First-principles data

Sn3O5Te (space group P-62m)
functional: r2SCAN+rVV10
E_f: -1.35 eV/atom

TaAgSb2Te6 (space group P63/mcm)
functional: r2SCAN+rVV10
E_f: 0.01 eV/atom

(10-10)-oriented GaMn4Ge surface (space group P-6m2)
functional: DFT (r2SCAN)
γ_surf: 1.38 J/m2

L12 Pt3Ti (space group Pm-3m)
functional: DFT (r2SCAN)
E_f: -0.92 eV/atom

Pt3Co2Fe11 (space group Pm-3m), double counting: fixed, bands: r2scan, kelvin: 600
functional: r2SCAN+DMFT at 600 K with a fixed double counting, paramagnetic
Eg (DMFT, paramagnetic): 0.0 eV
maximum persistent local magnetic moment along one axis in the paramagnetic state (DMFT): 2.43 Bohr magnetons
largest DMFT instantaneous local moment m_inst along the spin quantisation axis: 2.69 Bohr magnetons

B2CO (space group P-4m2)
functional: DFT (r2SCAN)
V/N: 6.4 A^3/atom

SnHgSr (space group F-43m)
functional: r2SCAN+rVV10
shear modulus: 20 GPa
E: 53 GPa

CoMn2GeN (space group P4/mmm)
functional: DFT (r2SCAN)
remark: the magnetic order is undecided
magnetization M: 0.30 μB/atom

Co5Y3Ca2C5 (space group P42/mmc)
functional: DFT (r2SCAN)
V/N: 15.7 A^3/atom

AlHTe (space group P63/mmc)
functional: r2SCAN+rVV10
ρ: 4.17 g cm⁻³
decomposition energy ΔEd (compound minus competing phases): 123 meV per atom
crystal binding energy relative to isolated atoms: 3.07 eV/atom
total density of states (TDOS) at EF: 0.02 per eV per atom

ordered Ta0.5Nb0.5Os4 (space group C2)
functional: a learned potential, quasi-harmonic to first order, on a structure that the potential relaxed and DFT didn't
direction-averaged linear CTE at room temperature (MLIP): 5.0 ×10⁻⁶ K⁻¹
average coefficient of linear thermal expansion between 300 and 1000 K from a machine-learned interatomic potential: 5.2 ×10⁻⁶ K⁻¹
mean Grüneisen constant at room temperature using a machine-learned force field: 1.97
(∂P/∂T)_V at room temperature from a machine-learned interatomic potential: 5.29 MPa/K

Co5Pd3 (space group Cmmm)
functional: DFT (r2SCAN)
V/N: 12.9 A^3/atom